{"formula": "Sr5CaGe2O2", "sg": "I4/mmm", "xc": "HSE06 hybrid DFT", "formation energy [eV/atom]": -1.5}
{"formula": "H1 I2 K1", "sg": "I4/mcm", "xc": "PET-OMat-S (machine-learned potential)", "volume [Å³/atom]": 37}
{"formula": "Cu1 Ir2", "sg": "P-3m1", "xc": "PET-OMat-S (machine-learned potential)", "formation energy [eV/atom]": 0.1}
{"formula": "Rh1 Ta1 Zr2", "sg": "P4/mmm", "xc": "HSE06 hybrid DFT", "elastic constant C13 [GPa]": 122.0, "elastic constant C33 [GPa]": 210.6, "elastic constant C44 [GPa]": 76.43, "Poisson's ratio (Hill average)": 0.326, "longitudinal speed of sound in a polycrystal [km/s]": 4.888, "transverse speed of sound in a polycrystal [km/s]": 2.486}
{"formula": "Mn1 Nb1 O6 V1", "sg": "P1", "xc": "SevenNet-l3i5 (machine-learned potential)", "shear modulus (Hill average) [GPa]": 20.92, "Young's modulus (Hill average) [GPa]": 51.33, "Poisson's ratio (Hill average)": 0.227, "longitudinal speed of sound in a polycrystal [km/s]": 4.026, "transverse speed of sound in a polycrystal [km/s]": 2.393, "elastic Debye temperature [K]": 320.7}
{"formula": "LuScAs2O8", "sg": "I-4m2", "case": "+3% shear strain between [001] and [100]", "xc": "HSE06 hybrid DFT", "calculated band gap [eV]": 5.9}
{"formula": "Ag4 Ge1 Zn4", "sg": "I4/mmm", "xc": "DFT (PBEsol)", "bulk modulus [GPa]": 103}
{"formula": "Cu1 I2 Li4 N1", "sg": "Immm", "xc": "PBEsol+U", "calculated smallest direct gap [eV]": 1.819}
{"formula": "Mg3 O8 Sn2 Zn1", "sg": "P-3m1", "xc": "r2SCAN+rVV10", "volume [Å³/atom]": 12}
{"formula": "Ga2AlP2Sb", "sg": "Cm", "xc": "DFT (PBEsol)", "calculated band gap [eV]": 0.7}
{"formula": "As1 In2 N1", "sg": "P4/mmm", "case": "at 8 GPa", "xc": "AM05", "volume [Å³/atom]": 17}
{"formula": "Ir1 K1 S2", "sg": "R-3m", "xc": "DFT (PBEsol)", "bulk modulus [GPa]": 77}
{"formula": "Be1 Mg3 Te4", "sg": "P-43m", "xc": "DFT (PBEsol)", "volume [Å³/atom]": 30}
{"formula": "cerium oxyselenide (Ce2O2Se)", "sg": "P-3m1", "xc": "DFT (PBEsol)", "density [g/cm³]": 7.005, "mean distance to the nearest neighbour [Å]": 2.471, "lattice constant a [Å]": 3.934, "lattice constant c [Å]": 6.920, "mean distance from the Se site to its 6 nearest neighbours [Å]": 3.025}
{"formula": "CaHg2Zn2Se5", "sg": "I-4m2", "xc": "DFT (PBEsol)", "remark": "without LO-TO splitting", "highest zone-center phonon frequency [cm-1]": 265}
{"formula": "zinc-blende CdTe", "sg": "F-43m", "case": "+1% uniaxial strain along [111], other dimensions held", "xc": "HSE06 hybrid DFT", "calculated band gap [eV]": 1.5, "measured": "unstrained CdTe (F-43m): band gap = 1.4 eV (298 K, direct)"}